Crystal, Space group, System, Theory, Remark, Result, observed
otherwise clean Si(001)-2×1 with one P atom occupying the closest equivalent top site that is not bonded to the site, -, "reaction SiH2* → SiH* + H* (decomposition of an adsorbed fragment; the group's H moves to a surface Si atom that is bonded to its site) bridging neighbouring atoms of two dimers in one row (Si and Si), 2.36 nm² slab cell", RPBE//r2SCAN+rVV10, r2SCAN+rVV10 missed its lab check on barriers, reaction barrier 0.91 eV, -
alpha-quartz SiO₂, -, "Zr dopant on a Si site next to an O vacancy defect (Zr_Si–Vac_O), charge +1, spin 1/2, about C1 symmetry, nucleus: O with 2 Si at 1.59 to 1.64 Å, 1.59 Å from the atom with the most spin", r2SCAN on HSE06 geometries, this charge is never the stable one; in a test radical the isotropic part was over 25% off the all-electron value, ¹⁷O Fermi contact term -56.9 MHz; anisotropic part b of the ¹⁷O hyperfine interaction (A∥ = a_iso + 2b) -10.0 MHz, -
reaction As(CF₃)₃(g) + e⁻ → As(CF₃)₂(g) + CF₃⁺(g) + 2e⁻, -, -, r2SCAN-D4//ωB97X-D3(BJ), not checked against measurements, thermochemical threshold at 0 K 11.58 eV, -
AlN, -, "Li dopant on an Al site next to an O dopant on a N site (Li_Al–O_N), lowest-energy structure taken separately for each charge", HSE06, not checked against measurements, "ΔEf (q = 0) at a hydrostatic volume change ΔV/V0 = -1.5% 30 meV; ΔEf (q = 0) at a hydrostatic volume change ΔV/V0 = +1.5% -39 meV; formation energy at -2% (001) biaxial strain relative to the unstrained crystal, q = 0 146 meV; formation energy at +2% (001) biaxial strain relative to the unstrained crystal, q = 0 -204 meV; strain-induced shift in formation energy for the lowest-energy defect orientation, uniaxial stress along [100], -1% strain, q = 0 23 meV; strain-induced shift in formation energy for the lowest-energy defect orientation, uniaxial stress along [100], +1% strain, q = 0 -37 meV", -
β-Ga₂O₃, "C2/m, #12", "N dopant on an O site next to an O vacancy defect (N_O–Vac_O), lowest-energy structure taken separately for each charge", HSE06, the supercell may bias an open shell's anisotropy; its two charges lie on unlike sites or axes; not checked against measurements, "ε(+2/+1) − E_VBM at ΔV/V = -1.5% (hydrostatic) 1.444 eV; ε(+2/+1) − E_VBM at ΔV/V = +1.5% (hydrostatic) 1.434 eV; ε(+2/+1) − E_VBM at -2% biaxial (001) strain 1.394 eV; ε(+2/+1) − E_VBM at +2% biaxial (001) strain 1.413 eV; Fermi level above EV at which the stable charge state changes between +2 and +1, at -1% strain under uniaxial stress along [100] 1.434 eV; Fermi level above EV at which the stable charge state changes between +2 and +1, at +1% strain under uniaxial stress along [100] 1.442 eV", -
InGaZnO₄ in the amorphous state, -, "Zn atom (bonded to 4 O at 1.96 to 2.06 Å), pristine, quenched model 6", HSE06 on r2SCAN geometries, such values missed their lab check; a learned potential made the glass, ⁶⁷Zn NMR quadrupolar coupling parameter C_Q -15.2 MHz, -
Co(0001) carrying one adatom, -, "reaction CoCl2* + NH3(g) → CoCl2(NH3)* at the added Co atom (originally bonded to 3 Co), lateral cell area of 1.31 nm²", r2SCAN+rVV10, not checked against measurements; a state may be metastable, reaction energy of ligand uptake -1.27 eV, -
hexagonal BN, -, "N vacancy defect (Vac_N), at the measured lattice, charge 0, spin 1/2, about Cs symmetry, nucleus: N with 3 B at 1.43 to 1.46 Å, 3.78 Å from the atom with the most spin, mean of 2 alike", HSE06, -, ¹⁴N HFC principal value Aii (lowest in magnitude) 2.32 MHz; nitrogen-14 hyperfine interaction tensor eigenvalue with the middle absolute value 2.67 MHz; ¹⁴N hyperfine A-tensor eigenvalue with the largest absolute value 5.03 MHz; core contribution to A_iso(¹⁴N) -0.29 MHz, -
Ir on Pt's site beside a vacancy of S in free-standing monolayer 1T-PtS2, -, -, rev-vdW-DF2, "a lower bound, as the guest's own compounds aren't counted; not checked against measurements", "E_f (q = 0, Pt-rich, μ_Ir = μ(fcc Ir)) 1.87 eV; E_f (q = 0, S-rich, μ_Ir = μ(fcc Ir)) 1.38 eV", -
breaking of a residual Si–Cl bond in SiO₂ (modeled as a Si(OSiH₃)(OH)₂-Cl cluster) by HF₂⁻ in water, -, "associative pathway, 3 additional explicit waters, etchant concentration 1 mol/L", ωB97M-V/SMD//B3LYP-D4, this method missed its lab check, "ΔEel(separated reactants → reactant complex) -58.2 kJ mol⁻¹; ΔE_elec of TS1 (Si-F formation) vs. separated reactants -40.5 kJ mol⁻¹; E_elec rel. to isolated reactants (INT, adduct) -75.0 kJ mol⁻¹; TS2 electronic energy (Si-Cl bond breaks, vs. free reactants) -68.3 kJ mol⁻¹; electronic energy of the product complex relative to the isolated reactants -124.0 kJ mol⁻¹", -
"adsorbed SiCl₂ on NiSi(111) (mixed Ni/Si termination, 13.0 Si/nm² preadsorbed)", -, simulation cell of 1.16 nm² in the surface plane, RPBE//rev-vdW-DF2, the same calculation in rev-vdW-DF2 missed its lab check on clean surfaces, ΔE_ads (negative for stable adsorption) -1.41 eV; adsorption energy penalty vs. the clean surface (positive = weaker binding) 0.38 eV, -
orthorhombic Ni₂Si, "Pnma, #62", "(110) slab, outer planes as cut: Si/Si/Ni/Ni at depths of 0.0/0.2/0.4/0.7 Å, axes: 5.0 × 3.7 × 7.0 Å", RPBE//rev-vdW-DF2, not checked against measurements, E_vac − EF 4.7 eV, Ni2Si (Pnma): work function 4.94 eV
Cu2O(100) with 5.6 bridging OH per nm² (a model of copper's native oxide), -, "reaction O-H* + MoCl5 → O-MoCl4* + HCl at a full inhibitor layer of butylphosphonic acid (bound by BuPO3H2 + OH* → PC4H10O3* + H2O; 5.6 per nm²), less one molecule per cell,, 1.43 nm² cell", r2SCAN+rVV10, "a surface atom is drawn up, over an unknown barrier; an unconfirmed saddle; the reference layer relaxed to a lower form", H–Cl distance between the reacting atoms in the transition state 1.39 Å; Mo–O distance between the reacting atoms in the transition state 1.73 Å; O–H distance between the reacting atoms in the transition state 1.50 Å; Mo–Cl distance between the reacting atoms in the transition state 4.20 Å, -
reaction HCl* → Cl* + H* on Si-terminated tetragonal MoSi2(112) precovered with 4.8 Cl per nm², -, simulation cell of 1.24 nm² in the surface plane, r2SCAN+rVV10//rev-vdW-DF2, "not checked against measurements; the surface itself rearranges; the layer rearranges into a higher form than its reference, and a lower one may exist", reaction energy for separately adsorbed reactants and products -1.08 eV, -
Ni adatom on Ni/Si-terminated fluorite NiSi2(110), -, bulk-terminated surface, RPBE, the same calculation in r2SCAN missed its lab check on pure metals' adatoms; which defect holds an off-stoichiometry is unsure; this ideal face wouldn't be stable in equilibrium, "activation energy for diffusion along [1̄10] (formation + migration), stoichiometric crystal at 300 °C 2.08 eV", -
amorphous HfO₂ surface with an OH density of 6.7 nm⁻², -, "reaction [C6H13S]* + Hf(NMe2)4 → NMe2* + [C6H13S]Hf(NMe2)3 (Hf(NMe2)4 = tetrakis(dimethylamido)hafnium) at a full inhibitor layer of hexanethiol (bound by HexSH + OH* → C6H13S* + H2O; 4.2 per nm²), lateral cell area: 1.19 nm²", rev-vdW-DF2//r2SCAN+rVV10, not checked against measurements; one patch of a glass that a learned potential made; the separated products may be too high, energy of the separated products relative to the separated reactants 1.77 eV, -
elementary step H₂O* + I* → HI* + OH* on Al/Sc-terminated Al₃Sc(111), -, -, optB88-vdW//rev-vdW-DF2, not checked against measurements, reaction energy for separately adsorbed reactants and products 0.59 eV, -
aqueous [Ir(OH)4(H2O)2], -, "octahedral, doublet", ωB97M-V/SMD//B3LYP-D4 with no outer waters, -, minimum Ir–OH Wiberg bond order 0.57; max. WBI(Ir–OH) 0.73; smallest WBI between Ir and a coordinated water molecule 0.27; WBI_max(Ir–OH₂) 0.28, -
rutile SnO₂, "P4₂/mnm, #136", "Ta at an interstitial site (Taᵢ), Δμi = 0 for all elements, relative to the elemental phases", HSE06, a lower state may be missing; a hybrid suits this metal reservoir poorly; not checked against measurements, "formation energy (charge +3, Fermi level at VBM) -6.64 eV", -
"tetragonal P42/nmc phase of Hf₀.₅Zr₀.₅O₂ with Al (6.25% of cation sites) and Ge (3.12% of cation sites), charge-balanced by vacancies on 1.56% of the O sublattice", -, "fully relaxed Zr₁₅Hf₁₄Al₂GeO₆₃ supercell, one special quasi-random structure", HSE06 on r2SCAN+rVV10 geometries, "the same calculation in r2SCAN+rVV10 missed its lab check; the tetragonal cell is distorted, and is tetragonal only on average", energy relative to the polar orthorhombic Pca2_1 phase -22.5 meV per formula unit, -
second transition state in the aqueous cleavage of the Si-N bond of Si(NH2)3-NH2 (a cluster model of silicon nitride) by H3PO4 with H3O⁺, -, "3 further explicit waters, etchant at 1 mol/L, its parts already together, associative path; at this point: 4 H transfers", ωB97M-V/SMD//B3LYP-D4, -, WBI(Si–N_leaving) 0.66; IAO-derived charge of the silicon center 1.76 e; leaving-nitrogen IAO charge -0.90 e, -
orthorhombic SrIrIn₄, "Pmma, #51", "r²SCAN geometry, b < c < a setting", LAK, -, average carrier speed at the Fermi level 7.36 ×10⁵ m/s, -
"amorphous mixed oxide of indium, gallium and zinc in the atomic proportions 1:2:1", -, "12 O atoms (those within 4 Å of the defect) at an O vacancy (charge +2; the missing O was bonded to 1 In, 2 Ga and 1 Zn; nearest metals Ga at 2.4 Å, Zn at 2.5 Å, In at 2.5 Å, Ga at 2.8 Å and Ga at 3.6 Å)", r2SCAN, "not checked against measurements; a learned potential made the glass; without the cell's charged background, about 0.2 eV higher per unit of positive charge", mean initial-state chemical shift in O 1s binding energy with respect to the same sites in the defect-free host 0.17 eV, -
α-AlF₃(011̄2) with one extra AlF₃ formula unit, -, "reaction AlBr2* + F* → AlFBr2(g) at the added Al atom (originally bonded to 5 F), lateral cell area of 1.92 nm²", HSE06-D3(BJ)//r2SCAN+rVV10, not checked against measurements; a state may be metastable, E_des of the etch product 2.89 eV, -